DFT results

lithium scandium oxide (LiSc2O3) [Immm] | r2SCAN | average volume per atom: 10 Å³/atom
Ba3Mn2O8 [R-3m] | harmonic phonons (r2SCAN+U, with PBEsol+U's Born charges) | lowest optical phonon frequency at Γ from r2SCAN+U (negative if imaginary): 42 1/cm | r2SCAN+U wavenumber of the highest optical mode at Γ excluding the non-analytical term: 840 1/cm | min ωph(q) over cell-doubling q (r2SCAN+U, < 0 if imaginary): 27 1/cm | r2SCAN+U most negative phonon frequency (0 if no imaginary modes): 0 1/cm | maximum phonon frequency ω_max calculated with r²SCAN+U: 894 1/cm | mean phonon wavenumber at the r²SCAN+U level: 317 1/cm